Calculated properties

- diamond cubic silicon in Fd-3m, defect pair of substitutional aluminum and substitutional platinum, charge 0, spin 1/2, about C1 symmetry, nucleus: Si with 3 Si at 2.34 to 2.36 Å and 1 Al at 2.43 Å, 6.07 Å from the atom with the most spin: HSE06 (remark: the isotropic part lacks core polarization) ²⁹Si isotropic hyperfine coupling constant -28.4 MHz, anisotropic part b of the silicon-29 hyperfine interaction (where A∥ = a + 2b) -6.09 MHz
- 4H-silicon carbide, defect pair of oxygen substituting for carbon and a vacancy on the silicon sublattice, 4H polytype, charge -1, spin 1/2, on the hexagonal site of C and the quasi-cubic site of Si, about C1 symmetry, nucleus: Si with 4 C at 1.83 to 1.90 Å, 1.83 Å from the atom with the most spin: r2SCAN on HSE06 geometries (remark: the isotropic part lacks core polarization) ²⁹Si isotropic hyperfine coupling constant 30.1 MHz, anisotropic part b of the silicon-29 hyperfine interaction (where A∥ = a + 2b) 0.85 MHz